Crystal & Space group & Case & Method & Thermoelectric power for 10²¹ holes/cm³ at 600 K assuming a relaxation time inversely proportional to the density of states [μV/K] \\
\hline
copper chloride (CuCl) & P-3m1, No. 164 & temperature: 600, doping: 21 & scattering in proportion to the density of states in r²SCAN with spin-orbit coupling & 249 \\